First-principles data

cleavage of the Si–O bond in Si(CH₃)₂(OH)-OSiH₃, a molecular model of low-k organosilicate glass, by the OH⁻ ion in water, microsolvated by 3 extra waters, 1 mol/L etchant, associative route / ωB97M-V/C-PCM//B3LYP-D4 (remark: this method missed its lab check) / Δ‡G at 25 °C (greatest increase from the reactants or any preceding local minimum) 61.5 kJ mol⁻¹ / log10(k_Eyring/s⁻¹) per bond at 25 °C with 1 mol/L etchant 2.0
gas-phase silylation MoO2(acac)2 + Si2H6 → MoO2(SiH3)(acac) + SiH3OC(CH3)(CHC(CH3)(O)), acac: acetylacetonate / transition-state theory with Eckart tunneling on r2SCAN-D4//ωB97X-D3(BJ) (remark: not checked against measurements; part of the path wasn't followed, so the barrier may be higher) / log₁₀ of the second-order rate constant (cm³ molecule⁻¹ s⁻¹) in the infinite-pressure limit at 100 °C -40.7 / log₁₀ of the second-order rate constant (cm³ molecule⁻¹ s⁻¹) in the infinite-pressure limit at 200 °C -35.4 / log₁₀ of the second-order rate constant (cm³ molecule⁻¹ s⁻¹) in the infinite-pressure limit at 300 °C -32.0 / log₁₀ of the second-order rate constant (cm³ molecule⁻¹ s⁻¹) in the infinite-pressure limit at 400 °C -29.5
vacancy-compensated La-doped Pca2₁ Hf₀.₅Zr₀.₅O₂, La on 6.25% of cation sites and vacancies on 1.56% of O sites, unstressed, disorder represented by a single Hf₁₅Zr₁₅La₂O₆₃ quasirandom cell / r2SCAN+rVV10 / mean static k value at fixed strain 23.9 / clamped static relative permittivity along a (long axis) 21.0 / ε_b at fixed strain (static) 24.8 / ε_c at fixed strain (static, polar axis) 25.7
SiH transfer from adsorbed cyclo[CH(SiH)CHCHCHCH] to the Si-terminated PtSi(011) surface (indexed with b < a < c) to leave adsorbed Cp / harmonic transition-state theory on rev-vdW-DF2 (remark: this method missed its lab check on barriers) / log10 of the rate constant of the forward reaction in s⁻¹ at 200 °C 5.7 / log10 of the rate constant of the forward reaction in s⁻¹ at 300 °C 7.2 / log10 of the rate constant of the forward reaction in s⁻¹ at 400 °C 8.2 / log10 k_b (s⁻¹ per site, unit coverages) at 300 °C 9.7
C in Fd-3m, Zn on C's site, charge -2, no free-carrier scattering / r2SCAN + T-matrix and Boltzmann transport (remark: this method missed its lab check on dopants that give free carriers; rough, as it's largely extrapolated to long waves) / k_L (300 K, defect conc. 1e21 cm⁻³) 170 W/m-K
pristine (001) facet of m-HfO₂, O atom (bonded to Mo, and to Hf of the surface) of intact adsorbed MoO2Cl2, surface concentration Γ = 0.95 nm⁻² / PBEsol ΔSCF on r2SCAN+rVV10 geometries (remark: not checked against measurements; the surface is metastable, as it has a lower form; partly dissociated, with a bond stretched by over 18%; at best metastable, as a reacted form is lower; a bond of the surface opens) / O 1s binding energy minus that of O bonded to Mo in gaseous MoO₂Cl₂ -2.00 eV
zirconium nitride in No. 225, Co diffusing by the vacancy mechanism, substitutional on the Zr site, paired with V_Zr / RPBE on r2SCAN geometries (remark: the same calculation in r2SCAN missed its lab check) / Q at fixed vacancy concentration 2.41 eV
gas-phase dissociative ionization e⁻ + In(NMe3) → In + NMe3⁺ + 2 e⁻ / r2SCAN-D4//ωB97X-D3(BJ) (remark: not checked against measurements) / thermodynamic energy threshold E_thr at 0 K 7.91 eV
Ga-Zn-O in the amorphous phase (Ga:Zn at. ratio 1:2), O atom (bonded to 2 Ga and 1 Zn; 2.38 Å from the defect) at an O vacancy (charge +2; the missing O was bonded to 4 Zn; nearest metals Zn at 2.2 Å, Zn at 2.6 Å, Zn at 3.0 Å, Ga at 3.1 Å and Zn at 3.2 Å) / LAK on r2SCAN geometries (remark: such values missed their lab check; a learned potential made the glass) / nuclear quadrupole coupling constant C_Q of ¹⁷O 3.98 MHz
bare Mo(110) versus dried amorphous SiO2, with strained, exposed Si and 1.4 free OH per nm², initial uptake of MoO2Cl2 after the inhibitor (dimethylamino)trimethylsilane (100 Pa; a full layer wherever it stays), p_precursor = 10 Pa / transition-state theory on optB88-vdW//r2SCAN+rVV10 (no better than guessing on published processes) (remark: r2SCAN+rVV10 missed its lab check on sticking probabilities; first steps on ideal surfaces, not a film's selectivity; one patch of a glass that a learned potential made; the slab has a lower form; this approach missed its lab check on selectivity; uptake on Mo(110) may be too high) / log10 of the uptake rate on Mo(110) over that on dried SiO2 (250 °C) 4.9
gaseous LuS, name: lutetium monosulfide / ωB97M-V without VV10//ωB97X-D3(BJ) / μ_tot 6.64 D
transition state of the gas-phase abstraction Ni(acac)2 + CH3 → Ni(CH3C(O)CHC(CH2)O)(acac) + CH4, quartet path; acac: acetylacetonate / ωB97X-D3(BJ) / r(C–H) for the bond being broken 1.29 Å / MBO of the breaking C–H bond 0.56 / interatomic distance R(C-H) of the incipient bond 1.40 Å / Mayer bond order (MBO) of the C–H bond being formed 0.49